DFT results

| Compound | Symmetry | Functional | Result |
|---|---|---|---|
| Ag3Zn2Al6 | R-3m, rhombohedral | r2SCAN | interband ε2 (3 eV) 9.7; interband ε2 (5 eV) 2.8 |
| MgCoNiGa | F-43m, cubic | r2SCAN | interband ε2 (0.5 eV) 29; interband ε2 (0.75 eV) 19; interband ε2 (1 eV) 22; interband ε2 (1.25 eV) 29; interband ε2 (1.5 eV) 29; interband ε2 (2 eV) 17 |